At the BEEF-vdW level, MnAl (space group P4/mmm) (at 10 GPa) shows a magnetic moment per atom of 0.91 μB/atom.